Relaxed structures from a DFT study of interstitial H at the (110) twin boundary in monoclinic HfO2

They can include metastable forms and reference structures, such as a clean host or a free molecule. Learned potentials proposed many of the starting structures, and made any amorphous part.

A periodic cell (HHf108O216, charge -1), relaxed in r2SCAN:
325
Lattice="9.7484 7.2311 0 -6.1364 7.2311 0 0 0 32.7046" pbc="T T T"
O 0.735 4.641 1.163
O 6.03 4.641 1.164
O 5.188 11.872 1.164
Hf 1.775 2.954 1.433
Hf 0.933 10.185 1.433
Hf 6.228 10.185 1.432
O -1.869 4.343 1.517
O 3.426 4.344 1.518
O -2.332 7.999 1.538
O 2.963 7.998 1.537
O 8.258 7.999 1.537
O 2.585 11.575 1.517
Hf -3.968 6.581 1.595
Hf 1.328 6.581 1.595
Hf 6.622 6.582 1.594
O 1.117 1.032 1.875
O 0.276 8.263 1.874
O 5.571 8.263 1.875
O -0.164 6.129 3.233
O 5.13 6.129 3.233
O 4.289 13.36 3.233
Hf -0.48 0.664 3.349
O -2.824 6.193 3.251
O 2.47 6.193 3.252
O 7.765 6.193 3.251
Hf -1.321 7.895 3.349
Hf 3.973 7.895 3.349
O 2.249 3.131 3.4
O 1.407 10.362 3.4
O 6.702 10.362 3.4
O -0.372 2.732 3.635
Hf -1.437 4.466 3.574
Hf 3.859 4.466 3.574
O -1.214 9.963 3.635
O 4.081 9.962 3.636
Hf 3.017 11.697 3.574
O 1.136 0.924 4.741
O 0.294 8.155 4.741
O 5.589 8.155 4.741
Hf -4.034 6.396 4.972
Hf 1.261 6.397 4.972
Hf 6.556 6.397 4.971
Hf 1.221 2.933 5.139
Hf 0.38 10.164 5.14
Hf 5.675 10.164 5.14
O -2.323 7.674 5.184
O 2.972 7.674 5.184
O 8.266 7.674 5.184
O 0.006 4.67 5.329
O 5.301 4.67 5.329
O 4.46 11.902 5.329
O -2.623 4.649 5.367
O 2.672 4.649 5.367
O 1.831 11.88 5.367
O -0.158 2.46 6.818
O 2.492 2.508 6.783
O -0.999 9.691 6.819
O 1.651 9.74 6.784
O 4.295 9.691 6.819
O 6.945 9.74 6.784
Hf -1.368 4.228 7.041
Hf 3.928 4.228 7.041
O -3.968 6.773 6.97
O 1.326 6.773 6.97
O 6.621 6.773 6.97
Hf 3.086 11.459 7.041
Hf -2.264 8.022 7.205
Hf 3.031 8.023 7.206
Hf 8.325 8.023 7.205
O -1.333 6.233 7.489
O 3.963 6.234 7.488
O 3.121 13.465 7.488
O 0.359 4.48 8.27
O 5.654 4.48 8.271
O 4.812 11.711 8.271
Hf 1.277 2.684 8.55
Hf 0.435 9.916 8.553
Hf 5.729 9.916 8.553
Hf -4.918 6.483 8.748
Hf 0.377 6.483 8.749
Hf 5.672 6.484 8.748
O -2.289 3.907 8.835
O 3.007 3.907 8.834
O 2.164 11.139 8.835
O 0 1.021 8.957
O -3.488 8.202 8.996
O 1.807 8.202 8.997
O 7.102 8.202 8.996
O -0.841 8.252 8.958
O 4.453 8.252 8.958
O -3.65 6.039 10.4
O -1 5.991 10.446
O 1.645 6.04 10.401
O 4.294 5.992 10.445
O 6.939 6.04 10.401
O 3.452 13.223 10.444
O 1.289 3.102 10.562
Hf -2.219 7.759 10.642
Hf 3.075 7.76 10.642
Hf 8.37 7.76 10.64
O 0.446 10.333 10.565
O 5.741 10.333 10.566
Hf -2.279 4.327 10.841
Hf 3.018 4.327 10.839
Hf 2.175 11.558 10.841
O -1.359 2.533 11.128
O -2.201 9.762 11.13
O 3.094 9.764 11.13
O 0.321 0.776 11.924
O -0.522 8.006 11.928
O 4.772 8.007 11.928
Hf -4.876 6.219 12.185
Hf 0.419 6.219 12.187
Hf 5.713 6.219 12.184
Hf 0.365 2.786 12.346
O -3.178 7.477 12.421
O 2.112 7.481 12.421
O 7.407 7.484 12.419
Hf -0.477 10.016 12.353
Hf 4.816 10.017 12.354
O -3.493 4.505 12.615
O 1.803 4.505 12.611
O -0.845 4.55 12.587
O 4.452 4.551 12.585
O 0.961 11.737 12.614
O 3.609 11.784 12.584
O 1.619 2.373 14.03
O 0.775 9.603 14.037
O 6.069 9.607 14.041
O -1.005 2.357 14.08
O -1.851 9.588 14.082
O 3.443 9.59 14.079
O -4.8 6.55 14.216
O 0.495 6.54 14.22
O 5.791 6.546 14.216
Hf -2.231 4.081 14.255
Hf 3.066 4.084 14.252
Hf 2.223 11.316 14.254
Hf -3.095 7.843 14.411
Hf 2.194 7.846 14.412
Hf 7.486 7.847 14.41
O -2.12 6.088 14.65
O 3.179 6.094 14.639
O 2.334 13.329 14.643
Hf 0.443 2.547 15.811
O 4.621 4.268 15.84
Hf -0.404 9.781 15.832
Hf 4.889 9.785 15.834
O 3.788 11.506 15.829
O -0.679 4.259 15.855
O -3.282 3.922 15.996
O 2.005 3.925 15.987
Hf -0.518 6.349 16.048
Hf 4.774 6.354 16.041
O 1.169 11.154 15.989
Hf 3.932 13.588 16.04
O -4.308 8.063 16.114
O 0.983 8.055 16.119
O 3.623 8.116 16.15
O 6.277 8.058 16.119
O -1.671 8.109 16.155
O 8.911 8.124 16.165
O -2.133 6.003 17.536
O 3.165 6.007 17.506
O 2.315 13.23 17.509
Hf -3.172 7.698 17.784
Hf 2.122 7.69 17.78
Hf 7.411 7.673 17.776
O 0.969 2.61 17.887
Hf -2.7 4.059 17.935
Hf 2.6 4.066 17.93
O -4.842 6.334 17.871
O 0.468 6.3 17.871
O 5.763 6.314 17.875
O 0.116 9.855 17.889
O 5.418 9.863 17.895
Hf 1.74 11.284 17.94
O -2.492 9.611 18.213
O 2.8 9.603 18.21
O -1.66 2.36 18.274
O 1.444 4.438 19.582
O -1.216 4.484 19.633
O 4.072 4.521 19.569
O 0.589 11.676 19.59
O 3.225 11.74 19.564
O 5.895 11.704 19.575
Hf -0.009 2.739 19.668
O 1.671 7.489 19.747
Hf -0.908 9.985 19.693
Hf 4.378 9.981 19.694
O -3.631 7.509 19.754
O 6.972 7.511 19.77
Hf 0.046 6.18 19.926
Hf 5.34 6.173 19.928
Hf 4.499 13.405 19.916
O -1.003 7.922 19.997
O 4.296 7.912 19.999
O -0.157 0.679 20.07
H 7.341 9.352 20.207
O -1.846 2.407 20.956
O -2.553 9.731 21.067
O 2.759 9.695 21.064
Hf 2.628 4.26 21.329
Hf -2.698 4.373 21.346
Hf 1.797 11.436 21.32
O 0.85 3.002 21.542
Hf -2.606 7.744 21.501
Hf 2.688 7.698 21.499
O 0.077 10.198 21.537
O 5.366 10.254 21.527
Hf 8.006 7.544 21.567
O -4.04 5.989 21.724
O -1.391 6 21.685
O 1.232 5.985 21.717
O 3.902 5.958 21.674
O 6.533 5.958 21.721
O 3.104 13.114 21.713
O -0.414 0.964 23.138
O -3.889 8.139 23.13
O 1.412 8.129 23.13
O 6.694 8.125 23.112
O -1.235 8.197 23.171
O 4.06 8.185 23.154
O -2.643 3.809 23.277
O 2.587 3.843 23.312
O 1.76 11.076 23.316
Hf -5.312 6.418 23.422
Hf -0.018 6.42 23.405
Hf 5.271 6.413 23.407
Hf 0.872 2.615 23.577
Hf 5.339 9.838 23.55
Hf 0.041 9.85 23.571
O 5.249 4.409 23.849
O -0.03 4.424 23.867
O 4.455 11.646 23.885
O -1.768 6.154 24.59
O 3.537 6.157 24.605
O 2.704 13.385 24.599
Hf -2.663 7.963 24.913
Hf 2.632 7.963 24.908
Hf 7.918 7.957 24.906
Hf -1.757 4.16 25.105
Hf 3.532 4.155 25.106
Hf 2.708 11.385 25.105
O 6.193 6.74 25.193
O -4.393 6.752 25.203
O 0.89 6.752 25.194
O -0.542 2.388 25.297
O -1.38 9.62 25.315
O 3.922 9.606 25.311
O 6.567 9.676 25.339
O 2.112 2.433 25.359
O 1.266 9.665 25.354
O 1.428 11.83 26.748
O -3.024 4.598 26.753
O 2.265 4.601 26.753
O -0.387 4.652 26.79
O 4.907 4.653 26.794
O 4.075 11.882 26.803
O -2.657 7.528 26.917
O 2.629 7.53 26.913
O 7.931 7.525 26.911
Hf 0.834 2.881 26.999
Hf -0.004 10.116 26.998
Hf 5.29 10.113 26.991
Hf -4.397 6.315 27.204
Hf 0.893 6.316 27.198
Hf 6.191 6.312 27.198
O 0.823 0.882 27.488
O -0.017 8.113 27.491
O 5.278 8.111 27.485
O -0.872 2.632 28.265
O -1.709 9.866 28.275
O 3.585 9.863 28.269
Hf -1.806 4.421 28.542
Hf 3.489 4.422 28.543
Hf 2.649 11.653 28.539
Hf -1.747 7.857 28.712
Hf 3.547 7.858 28.706
Hf 8.841 7.855 28.708
O 1.789 3.167 28.775
O 0.949 10.4 28.776
O 6.242 10.398 28.774
O -0.54 6.088 28.933
O 4.752 6.088 28.934
O 3.912 13.32 28.938
O -3.183 6.134 28.973
O 2.107 6.137 28.967
O 7.404 6.136 28.969
O 0.461 1.057 30.429
O -3.006 8.271 30.389
O -0.378 8.285 30.43
O 2.29 8.269 30.387
O 4.916 8.286 30.428
O 7.584 8.269 30.387
O -1.88 4.085 30.569
O 3.413 4.089 30.57
Hf -4.457 6.558 30.61
Hf 0.84 6.556 30.609
Hf 6.134 6.557 30.609
O 2.574 11.316 30.569
Hf 1.71 2.794 30.769
Hf 0.87 10.026 30.768
Hf 6.163 10.026 30.766
O 0.732 4.547 30.999
O 6.027 4.547 30.999
O 5.187 11.779 31
O -0.733 6.366 32.167
O 4.562 6.367 32.167
Hf -1.83 8.087 32.185
Hf 3.465 8.088 32.183
Hf 8.759 8.088 32.183
O 3.72 13.599 32.167
O -3.414 6.728 32.347
O 1.881 6.727 32.347
O 7.175 6.728 32.346
Hf -0.873 4.287 32.401
Hf 4.422 4.288 32.402
Hf 3.581 11.518 32.401
O 0.28 2.524 32.51
O 2.917 2.583 32.479
O -0.562 9.755 32.509
O 2.076 9.813 32.479
O 4.733 9.754 32.509
O 7.37 9.813 32.478

A periodic cell (HHf108O216, charge -1), relaxed in r2SCAN:
325
Lattice="9.7484 7.2311 0 -6.1364 7.2311 0 0 0 32.7046" pbc="T T T"
O 0.735 4.558 1.147
O 6.029 4.558 1.147
O 5.188 11.79 1.147
Hf 1.762 2.861 1.408
Hf 0.921 10.093 1.408
Hf 6.215 10.093 1.408
O -1.869 4.228 1.519
O 3.427 4.227 1.519
Hf -4.076 6.528 1.545
Hf 1.218 6.528 1.543
Hf 6.515 6.528 1.545
O -2.473 8.01 1.539
O 2.821 8.011 1.538
O 8.117 8.009 1.539
O 2.585 11.46 1.52
O 0.99 0.974 1.839
O 0.149 8.206 1.838
O 5.444 8.206 1.838
O -2.926 6.129 3.202
O -0.264 6.061 3.203
O 2.369 6.129 3.2
O 5.031 6.061 3.204
O 7.663 6.129 3.203
O 4.19 13.292 3.204
Hf -1.427 7.83 3.336
Hf 3.869 7.83 3.334
Hf 9.163 7.829 3.336
O 2.134 3.083 3.386
O 1.292 10.315 3.387
O 6.587 10.314 3.386
Hf -1.531 4.401 3.575
Hf 3.764 4.402 3.575
Hf 2.922 11.633 3.576
O -0.5 2.652 3.677
O -1.341 9.884 3.677
O 3.954 9.884 3.676
O 1.046 0.858 4.709
O 0.205 8.089 4.708
O 5.5 8.089 4.71
Hf -4.134 6.325 4.944
Hf 1.161 6.324 4.939
Hf 6.456 6.325 4.944
Hf 1.111 2.865 5.127
Hf 0.27 10.097 5.128
Hf 5.564 10.097 5.127
O -2.416 7.581 5.171
O 2.88 7.581 5.169
O 8.175 7.58 5.173
O -0.103 4.613 5.319
O 5.192 4.613 5.32
O 4.35 11.844 5.321
O -2.735 4.586 5.359
O 2.56 4.588 5.359
O 1.718 11.819 5.36
O -0.269 2.386 6.807
O 2.385 2.436 6.768
O -1.107 9.618 6.808
O 4.186 9.618 6.808
O 1.542 9.67 6.772
O 6.836 9.668 6.772
O -4.093 6.713 6.948
O 1.204 6.715 6.942
O 6.497 6.713 6.949
Hf -1.481 4.155 7.031
Hf 3.814 4.155 7.032
Hf 2.973 11.388 7.033
Hf -2.38 7.951 7.191
Hf 2.917 7.95 7.188
Hf 8.21 7.95 7.194
O -1.456 6.159 7.486
O 3.837 6.159 7.494
O 2.996 13.391 7.493
O 0.248 4.409 8.255
O 5.542 4.409 8.26
O 4.7 11.641 8.26
Hf 1.163 2.61 8.54
Hf 0.32 9.842 8.544
Hf 5.615 9.843 8.542
Hf -5.035 6.415 8.733
Hf 0.263 6.412 8.72
Hf 5.557 6.411 8.733
O -2.403 3.831 8.828
O 2.895 3.825 8.828
O 2.047 11.065 8.829
O -0.12 0.953 8.956
O -3.604 8.125 8.983
O 1.692 8.128 8.98
O 6.984 8.127 8.987
O -0.958 8.179 8.951
O 4.338 8.181 8.95
O -1.12 5.921 10.428
O 4.177 5.918 10.443
O -3.774 5.965 10.396
O 1.529 5.964 10.378
O 6.814 5.967 10.401
O 3.329 13.154 10.441
O 1.166 3.026 10.558
Hf -2.343 7.685 10.629
Hf 2.958 7.687 10.622
Hf 8.247 7.686 10.632
O 0.323 10.252 10.564
O 5.619 10.255 10.56
Hf 2.895 4.249 10.834
Hf -2.404 4.255 10.832
Hf 2.049 11.484 10.834
O -1.485 2.46 11.128
O -2.323 9.687 11.126
O 2.976 9.692 11.117
O 0.174 0.702 11.957
O -0.668 7.926 11.953
O 4.628 7.932 11.956
Hf 0.293 6.136 12.136
Hf -5.012 6.144 12.175
Hf 5.579 6.143 12.181
Hf 0.227 2.726 12.339
Hf 4.681 9.951 12.346
O -3.328 7.425 12.406
O 1.97 7.427 12.391
O 7.26 7.428 12.41
Hf -0.612 9.944 12.354
O -3.625 4.433 12.607
O 1.673 4.443 12.605
O -0.986 4.489 12.593
O 4.316 4.475 12.591
O 0.829 11.661 12.61
O 3.47 11.711 12.582
O 1.459 2.339 14.05
O -1.148 2.335 14.118
O -1.992 9.555 14.115
O 0.62 9.55 14.063
O 3.306 9.556 14.089
O 5.921 9.564 14.066
Hf -2.397 4.015 14.247
O -4.889 6.406 14.217
O 0.416 6.416 14.185
O 5.688 6.427 14.227
Hf 2.903 4.022 14.256
Hf 2.057 11.243 14.255
Hf -3.222 7.769 14.383
Hf 2.095 7.776 14.374
Hf 7.372 7.753 14.395
O -2.201 6.027 14.626
O 3.081 6.026 14.619
O 2.24 13.244 14.618
Hf 0.302 2.485 15.841
Hf -0.594 6.297 15.939
Hf -0.536 9.713 15.888
Hf 4.776 9.716 15.866
O 1.796 3.927 16.002
O -0.885 4.188 16.023
O 4.401 4.18 16.025
O -4.47 8.002 16.019
O 0.854 7.97 16.036
O 0.967 11.142 15.997
O 6.269 11.184 16.005
O 3.568 11.389 16.005
Hf 3.818 13.507 16.048
Hf 4.647 6.304 16.061
O -1.809 8.019 16.143
O 6.157 7.99 16.067
O 8.801 8.031 16.11
O 3.5 8.058 16.112
O 2.975 6.019 17.491
O 2.183 13.199 17.487
O -2.308 6.014 17.592
Hf 1.955 7.744 17.763
Hf 7.304 7.668 17.751
Hf -3.416 7.886 17.76
O 1.164 2.346 17.937
Hf -2.671 3.905 17.883
Hf 2.666 4.037 17.865
O 5.616 6.343 17.886
O -4.967 6.374 17.872
O 0.199 6.389 17.903
O 0.278 9.614 17.922
O 5.546 9.658 17.916
Hf 1.811 11.214 17.872
H -1.479 6.19 18.093
O -1.529 2.288 18.157
O 2.908 9.534 18.178
O -2.352 9.592 18.151
O 1.462 4.404 19.502
O -1.198 4.472 19.515
O 4.106 4.474 19.543
O 0.628 11.615 19.515
O 5.917 11.616 19.519
O 3.264 11.696 19.537
Hf -0.009 2.687 19.696
O -3.572 7.444 19.721
O 1.726 7.402 19.74
O 7.024 7.417 19.73
Hf -0.844 9.92 19.698
Hf 4.432 9.921 19.703
Hf 5.367 6.122 19.943
Hf 4.531 13.351 19.925
Hf 0.1 6.105 20.004
O -0.077 0.654 20.085
O -0.913 7.877 20.1
O 4.377 7.886 20.097
O -1.668 2.437 21.023
O -2.512 9.662 21.023
O 2.777 9.664 21.037
Hf -2.624 4.201 21.287
Hf 2.683 4.198 21.285
Hf 1.832 11.437 21.287
O 0.948 2.978 21.519
Hf -2.56 7.657 21.479
Hf 2.74 7.661 21.495
Hf 8.028 7.659 21.483
O 0.106 10.201 21.529
O 5.402 10.199 21.528
O -4.004 5.934 21.701
O -1.337 5.89 21.679
O 1.306 5.924 21.744
O 3.949 5.899 21.676
O 6.582 5.93 21.713
O 3.104 13.133 21.666
O -3.845 8.088 23.114
O 1.451 8.09 23.125
O 6.745 8.089 23.117
O -0.352 0.914 23.15
O -1.194 8.139 23.158
O 4.102 8.142 23.16
O -2.65 3.798 23.289
O 2.654 3.786 23.285
O 1.801 11.031 23.289
Hf -5.274 6.372 23.376
Hf 0.021 6.37 23.402
Hf 5.316 6.368 23.384
Hf 0.92 2.577 23.548
Hf 0.076 9.808 23.551
Hf 5.372 9.81 23.551
O 4.456 11.603 23.85
O 0.006 4.369 23.859
O 5.298 4.371 23.857
O -1.719 6.115 24.603
O 3.573 6.115 24.597
O 2.736 13.349 24.593
Hf -2.633 7.916 24.894
Hf 2.667 7.916 24.901
Hf 7.96 7.915 24.895
Hf -1.731 4.113 25.087
Hf 3.564 4.114 25.086
Hf 2.723 11.35 25.084
O -4.365 6.699 25.174
O 0.932 6.702 25.186
O 6.226 6.7 25.177
O -0.513 2.343 25.298
O 2.134 2.397 25.337
O -1.353 9.574 25.3
O 1.294 9.629 25.339
O 3.941 9.578 25.299
O 6.588 9.628 25.338
O -3.002 4.555 26.744
O 2.294 4.556 26.745
O 1.452 11.788 26.743
O -0.359 4.603 26.79
O 4.936 4.603 26.789
O 4.094 11.835 26.787
O -2.649 7.497 26.908
O 2.648 7.497 26.913
O 7.942 7.496 26.908
Hf 0.858 2.838 26.981
Hf 0.017 10.068 26.982
Hf 5.312 10.07 26.982
Hf -4.381 6.275 27.18
Hf 0.914 6.272 27.189
Hf 6.208 6.274 27.182
O 0.832 0.833 27.468
O -0.008 8.063 27.472
O 5.286 8.064 27.469
O -0.831 2.593 28.289
O -1.673 9.825 28.29
O 3.623 9.826 28.29
Hf -1.786 4.374 28.535
Hf 3.51 4.374 28.535
Hf 2.668 11.606 28.534
Hf -1.732 7.809 28.704
Hf 3.566 7.811 28.707
Hf 8.859 7.81 28.704
O 1.825 3.1 28.756
O 0.984 10.332 28.756
O 6.279 10.331 28.756
O -0.529 6.045 28.927
O 4.766 6.045 28.925
O 3.924 13.277 28.924
O -3.177 6.092 28.953
O 2.118 6.093 28.957
O 7.412 6.093 28.953
O 0.481 0.983 30.431
O -2.984 8.207 30.394
O -0.361 8.214 30.433
O 2.311 8.208 30.395
O 4.935 8.214 30.432
O 7.606 8.207 30.394
O -1.903 4.078 30.569
O 3.392 4.077 30.568
Hf -4.433 6.502 30.602
Hf 0.862 6.502 30.605
Hf 6.157 6.502 30.603
O 2.55 11.309 30.568
Hf 1.703 2.753 30.748
Hf 0.861 9.985 30.748
Hf 6.157 9.985 30.748
O 0.703 4.494 30.968
O 5.998 4.494 30.968
O 5.157 11.725 30.968
Hf -1.836 8.032 32.203
Hf 3.46 8.032 32.204
Hf 8.754 8.031 32.203
O -0.669 6.339 32.265
O 4.625 6.339 32.263
O -3.362 6.615 32.333
O 1.934 6.614 32.333
O 7.228 6.614 32.333
O 3.784 13.57 32.263
O 2.904 2.529 32.438
Hf -0.884 4.236 32.403
Hf 4.41 4.237 32.402
O 2.063 9.761 32.438
O 7.358 9.76 32.439
Hf 3.569 11.468 32.402
O 0.263 2.478 32.479
O -0.578 9.709 32.479
O 4.717 9.71 32.479

A periodic cell (HHf108O216, charge -1), relaxed in r2SCAN:
325
Lattice="9.7484 7.2311 0 -6.1364 7.2311 0 0 0 32.7046" pbc="T T T"
Hf 1.77 3.046 0.067
O -1.906 4.496 0.102
O 3.388 4.497 0.102
O -2.216 8.01 0.123
O 3.079 8.009 0.121
O 8.374 8.011 0.122
Hf 0.928 10.277 0.069
Hf 6.224 10.277 0.068
O 2.547 11.727 0.103
Hf -3.872 6.631 0.218
Hf 1.423 6.63 0.215
Hf 6.718 6.631 0.217
O 1.23 1.091 0.485
O 0.389 8.321 0.485
O 5.684 8.322 0.486
Hf -0.383 0.754 1.941
O -0.075 6.224 1.852
O 5.22 6.225 1.852
O -2.731 6.279 1.887
O 2.563 6.278 1.886
O 7.859 6.278 1.886
Hf -1.225 7.985 1.942
Hf 4.07 7.985 1.94
O 4.379 13.456 1.853
O 2.408 3.156 2.005
O 1.567 10.387 2.006
O 6.862 10.387 2.005
O -0.199 2.845 2.128
Hf -1.334 4.549 2.147
Hf 3.961 4.549 2.147
O -1.04 10.076 2.127
O 4.254 10.076 2.129
Hf 3.12 11.78 2.148
O 1.21 1.009 3.37
O 0.368 8.24 3.37
O 5.663 8.24 3.37
Hf -3.931 6.498 3.588
Hf 1.363 6.497 3.586
Hf 6.659 6.498 3.586
Hf 1.353 3.019 3.737
Hf 0.511 10.25 3.737
Hf 5.806 10.25 3.737
O -2.243 7.816 3.773
O 3.052 7.816 3.771
O 8.347 7.816 3.771
O 0.137 4.74 3.913
O 5.432 4.74 3.913
O 4.59 11.971 3.913
O -2.491 4.729 3.952
O 2.804 4.729 3.952
O 1.962 11.961 3.952
O -0.036 2.563 5.416
O 2.612 2.61 5.387
O -0.878 9.795 5.416
O 1.77 9.841 5.387
O 4.417 9.795 5.416
O 7.065 9.841 5.386
Hf -1.236 4.327 5.635
Hf 4.059 4.327 5.635
O -3.81 6.842 5.585
O 1.484 6.843 5.583
O 6.78 6.842 5.583
Hf 3.218 11.559 5.636
Hf -2.129 8.118 5.806
Hf 3.166 8.118 5.802
Hf 8.462 8.117 5.803
O -1.168 6.342 6.043
O 4.127 6.343 6.043
O 3.286 13.574 6.045
O 0.481 4.575 6.881
O 5.777 4.575 6.88
O 4.936 11.806 6.881
Hf 1.414 2.791 7.162
Hf 0.572 10.022 7.161
Hf 5.868 10.022 7.16
O -2.159 4.027 7.423
O 3.136 4.027 7.423
Hf -4.775 6.582 7.362
Hf 0.517 6.583 7.36
Hf 5.814 6.582 7.358
O 2.295 11.258 7.424
O 0.148 1.115 7.543
O -0.694 8.347 7.543
O 4.601 8.347 7.541
O -3.341 8.302 7.594
O 1.954 8.304 7.591
O 7.25 8.303 7.591
O -3.502 6.147 9.005
O -0.858 6.1 9.037
O 1.794 6.146 8.998
O 4.439 6.1 9.035
O 7.089 6.147 8.998
O 3.599 13.33 9.037
O 1.452 3.197 9.166
O 0.611 10.431 9.166
O 5.906 10.427 9.165
Hf -2.072 7.867 9.262
Hf 3.228 7.868 9.25
Hf 8.522 7.866 9.254
Hf -2.12 4.428 9.444
Hf 3.174 4.431 9.443
Hf 2.335 11.662 9.444
O -1.193 2.638 9.71
O -2.036 9.873 9.71
O 3.261 9.873 9.71
O 0.493 0.881 10.501
O -0.35 8.114 10.5
O 4.946 8.114 10.5
Hf -4.703 6.337 10.812
Hf 0.585 6.331 10.803
Hf 5.883 6.333 10.802
Hf 0.535 2.885 10.967
O -3.001 7.576 11.04
O 2.295 7.573 11.025
O 7.594 7.568 11.033
Hf -0.309 10.12 10.963
Hf 4.988 10.12 10.964
O -3.326 4.604 11.208
O -0.673 4.65 11.161
O 1.97 4.605 11.208
O 4.622 4.657 11.164
O 1.131 11.842 11.209
O 3.781 11.89 11.168
O 1.803 2.456 12.621
O 0.959 9.694 12.612
O 6.25 9.682 12.615
O -0.835 2.423 12.654
O -1.68 9.665 12.66
O 3.615 9.673 12.658
O -4.647 6.696 12.827
O 0.652 6.691 12.807
O 5.948 6.694 12.812
Hf -2.043 4.185 12.864
Hf 3.249 4.189 12.864
Hf 2.412 11.428 12.865
Hf 2.361 7.956 13.037
Hf -2.932 7.951 13.073
Hf 7.661 7.954 13.05
O -1.97 6.19 13.244
O 3.327 6.199 13.258
O 2.491 13.431 13.274
O -0.415 4.391 14.255
O 4.881 4.405 14.268
O 4.037 11.635 14.294
Hf 0.611 2.643 14.415
Hf -0.241 9.877 14.401
Hf 5.055 9.879 14.413
O -3.052 3.939 14.597
O 2.23 3.979 14.592
O 1.399 11.197 14.595
Hf -0.332 6.435 14.664
Hf 4.968 6.448 14.654
Hf 4.134 13.689 14.679
O -0.655 0.989 14.79
O 6.463 8.148 14.789
O -4.118 8.154 14.813
O -1.489 8.216 14.778
O 1.159 8.161 14.767
O 3.794 8.215 14.767
O -1.92 6.033 16.061
O 3.42 6.072 16.134
O 2.563 13.303 16.154
O 0.757 6.226 16.408
O 6.03 6.256 16.44
Hf 2.313 7.729 16.412
O 0.076 10.075 16.442
O 0.888 2.872 16.453
O -4.546 6.244 16.46
Hf -2.909 7.747 16.511
Hf 7.621 7.754 16.458
O 5.358 10.061 16.458
Hf -2.717 4.207 16.587
Hf 2.542 4.242 16.584
Hf 1.75 11.423 16.58
O 2.757 9.709 16.845
O -2.557 9.775 16.809
O -1.696 2.505 16.852
O -1.222 7.893 18.078
O -1.224 4.605 18.228
O 4.083 4.569 18.219
Hf -0.923 10.029 18.249
O 0.6 11.74 18.248
O 3.233 11.796 18.221
Hf -0.065 2.852 18.286
O 1.428 4.528 18.282
O 1.671 7.573 18.329
Hf 4.383 10.03 18.288
O 5.878 11.73 18.261
O -0.285 0.713 18.392
O -3.743 7.675 18.389
O 6.881 7.661 18.361
O 4.213 7.942 18.442
Hf -5.246 6.25 18.483
Hf 5.361 6.243 18.497
Hf 0.055 6.326 18.612
O -1.629 2.556 19.732
O -2.45 9.732 19.692
O 2.785 9.764 19.714
Hf -2.659 4.279 19.933
Hf 2.68 4.288 19.934
Hf 1.808 11.523 19.934
H 0.017 7.659 20.011
O 0.996 2.935 20.115
Hf -2.645 7.769 20.105
Hf 2.642 7.759 20.096
Hf 7.965 7.78 20.078
O 0.103 10.236 20.128
O 5.405 10.183 20.132
O -1.475 6.015 20.291
O -4.103 6.057 20.296
O 3.929 6.069 20.26
O 6.527 6.073 20.3
O 3.043 13.306 20.259
O 1.35 5.92 20.398
O -3.885 8.161 21.733
O 6.712 8.187 21.74
O -0.393 1.011 21.777
O 1.439 8.224 21.774
O 4.06 8.233 21.776
O -1.289 8.287 21.839
O -2.757 3.945 21.937
O 2.607 3.876 21.929
Hf -0.03 6.543 21.877
O 1.713 11.189 21.934
Hf -5.331 6.475 21.983
Hf 5.27 6.478 21.979
Hf 0.864 2.7 22.14
Hf 0.023 9.923 22.154
Hf 5.315 9.907 22.16
O -0.079 4.478 22.375
O 5.223 4.471 22.425
O 4.359 11.69 22.404
O -1.736 6.237 23.22
O 3.55 6.218 23.228
O 2.706 13.459 23.239
Hf -2.67 8.018 23.513
Hf 2.626 8.007 23.507
Hf 7.921 8.025 23.504
Hf -1.757 4.25 23.677
Hf 3.522 4.217 23.705
Hf 2.677 11.452 23.704
O -4.395 6.775 23.782
O 0.891 6.79 23.755
O 6.194 6.791 23.784
O -0.558 2.468 23.901
O -1.401 9.703 23.942
O 3.896 9.688 23.909
O 6.542 9.728 23.95
O 2.081 2.493 23.95
O 1.25 9.745 23.958
O -3.037 4.662 25.352
O -0.392 4.709 25.397
O 2.251 4.657 25.354
O 4.9 4.718 25.41
O 1.412 11.899 25.362
O 4.061 11.938 25.4
O -2.687 7.6 25.527
O 2.603 7.601 25.519
O 7.9 7.61 25.52
Hf 0.821 2.942 25.594
Hf -0.021 10.179 25.6
Hf 5.281 10.174 25.594
Hf -4.413 6.374 25.789
Hf 0.874 6.385 25.757
Hf 6.176 6.381 25.789
O 0.798 0.936 26.074
O -0.042 8.174 26.077
O 5.25 8.17 26.078
O -0.882 2.696 26.873
O -1.723 9.93 26.883
O 3.57 9.926 26.871
Hf -1.82 4.481 27.138
Hf 3.47 4.483 27.144
Hf 2.633 11.709 27.146
Hf -1.765 7.921 27.309
Hf 3.525 7.918 27.306
Hf 8.825 7.92 27.306
O 1.772 3.227 27.381
O 0.933 10.463 27.387
O 6.225 10.462 27.381
O -0.562 6.154 27.528
O 4.734 6.156 27.539
O 3.894 13.383 27.533
O -3.205 6.199 27.568
O 2.087 6.202 27.558
O 7.387 6.204 27.567
O 0.452 1.132 29.025
O -3.022 8.343 28.984
O 2.273 8.344 28.981
O 7.568 8.345 28.983
O -0.388 8.364 29.026
O 4.905 8.366 29.025
O -1.88 4.13 29.168
O 3.412 4.135 29.172
Hf -4.471 6.622 29.21
Hf 0.823 6.62 29.2
Hf 6.117 6.624 29.209
O 2.575 11.362 29.173
Hf 1.708 2.855 29.383
Hf 0.866 10.087 29.385
Hf 6.163 10.087 29.382
O 0.739 4.612 29.613
O 6.035 4.614 29.616
O 5.194 11.844 29.616
O -0.775 6.417 30.695
O 4.521 6.419 30.699
O 3.68 13.649 30.699
Hf -1.826 8.155 30.769
Hf 3.467 8.156 30.767
Hf 8.763 8.156 30.768
O 1.85 6.825 30.946
O 7.147 6.825 30.95
Hf -0.879 4.356 30.998
Hf 4.415 4.356 31.001
O -3.443 6.824 30.951
Hf 3.575 11.587 31.002
O 0.28 2.589 31.127
O 2.914 2.654 31.116
O -0.562 9.821 31.128
O 4.734 9.82 31.129
O 2.072 9.885 31.117
O 7.367 9.886 31.115
O 0.709 4.725 32.49
O 6.004 4.725 32.492
O 5.163 11.956 32.492
